Computed values

Formula; System; Functional; Remark; Result
bilayer of α-In2Se3-type In2Te3 (fourfold side down) midway between AbBcA BcCaB and AbBcA CaAbC stacking; stacking written from the bottom layer up, anion sites capitalized; r2SCAN+rVV10; "not checked against measurements; rough, as the gap is nearly or fully closed; a layer's own planes slip at some shifts, so it may keep its form only by symmetry"; "ΔE vs. AbBcA BcCaB stacking 28.86 meV per unit cell; vertical distance between the nearest atomic planes of adjacent layers 3.480 angstrom; change in electrostatic potential from the bottom vacuum to the top vacuum -1853.4 mV"
bilayer of α-In2Se3-type Al2Te3 (fourfold side down) in AbBcA CaAbC stacking; stacking written from the bottom layer up, anion sites capitalized; rev-vdW-DF2; "not checked against measurements; rough, as the gap is nearly or fully closed; sensitive to the choice of valence shells"; "ΔE vs. AbBcA BcCaB stacking 9.18 meV per unit cell; vertical distance between the nearest atomic planes of adjacent layers 3.467 angstrom"